At the r2SCAN with HSE06 band edges level, O on P's site in YZnPO in R-3m (remark: further charges may be stable) shows a (-/+) charge transition level above the VBM of 0.32 eV, a (-/+) charge transition level below the CBM of 1.72 eV, a (3-/-) charge transition level above the VBM of 1.81 eV and a (3-/-) charge transition level below the CBM of 0.24 eV.
According to r2SCAN, the fluorine-boron pair (F_{i}–B_{Si}) in α-quartz SiO2 in P3_221 (remark: B_Si–F_i can rearrange into a lower defect; F_i can rearrange into a lower defect) has a pair binding energy for (B_{Si}-F_{i}) (q = -1) formed from B_{Si} (q = -1) + F_{i} (q = 0) (positive means attraction) of 0.61 eV.
According to r2SCAN, a (103) slab of Co2PrP2 in I4/mmm (top layer Co, then P) has a scalar surface stress ½ Tr f (positive if tensile) of 1.2 N/m.
At the r2SCAN+rVV10 level, a (010) slab of C2H6CdO6 in P2_1/c (top layer HO, then O, from the bulk band edges) shows an electron affinity χ of 2.05 eV.
At the DD-RSH-CAM level, gallium on the lanthanum site (Ga_{La}) in rhombohedral GaLaO3 in R-3c shows a (+/2+) charge transition level above the VBM of 1.72 eV, a (+/2+) charge transition level below the CBM of 4.78 eV, a (0/+) charge transition level above the VBM of 1.75 eV, a (0/+) charge transition level below the CBM of 4.74 eV, a (2-/0) charge transition level above the VBM of 4.03 eV and a (2-/0) charge transition level below the CBM of 2.47 eV.
According to r2SCAN with HSE06 band edges, Mo on In's site in In2MoO6 in P42/mnm (in the growth that favours it most) (remark: further charges may be stable; Its formation energy is below zero at every Fermi level, so either the crystal takes up this defect in bulk, or a competing phase that would limit it isn't listed) has a formation energy at the VBM for charge state +3 of -7.72 eV and a formation energy at the VBM for charge state +2 of -5.89 eV.
At the r2SCAN level, the (100) surface of TbMgCo4 in F-43m (ending in half a plane of Mg over 2 Co) shows a scalar surface stress ½ Tr f (positive if tensile) of 1.2 N/m.
At the HSE06 level, a nitrogen substitutional on selenium (N_{Se}) in ordered CdSe0.5S0.5 in P-4m2 (remark: further charges may be stable) shows a (-/0) charge transition level above the VBM of 0.40 eV and a (-/0) charge transition level below the CBM of 1.36 eV.